Simulation summary

| formula | symmetry | theory | absorption of a small sphere in water (400 to 700 nm) [μm²/μm³] | absorption of a small sphere in water (700 to 1350 nm) [μm²/μm³] |
|---|---|---|---|---|
| Au3Sn2Ge2 | C2/m | r2SCAN | 9.7 | 2.6 |
| Ni5RuZn4 | P4/mmm, no. 123 | r2SCAN | 18 | 4.0 |
| La4SBr5 | C2/m, no. 12 | r2SCAN+rVV10 | 30 | 11 |
| Hf3Ge2 | P4/mbm, no. 127 | r2SCAN | 13 | 6.2 |
| RhAu6Zn12 | R-3m, no. 166 | r2SCAN | 12 | 3.2 |
| Rh4IrAl5 | P4/mmm, no. 123 | r2SCAN | 17 | 7.2 |
| MoSi | Cmcm, no. 63 | r2SCAN | 11 | 4.7 |
| TiV2Re3 | P4/mmm, no. 123 | r2SCAN | 9.7 | 3.9 |
| PdPt2Zn8 | Immm, no. 71 | r2SCAN | 23 | 3.2 |
| SrNi3P3 | Pm-3n | r2SCAN | 35 | 3.8 |
| La2RuAg | Amm2, no. 38 | r2SCAN | 17 | 5.1 |
| Sc2Zn3In3 | Pm, no. 6 | r2SCAN | 14 | 4.3 |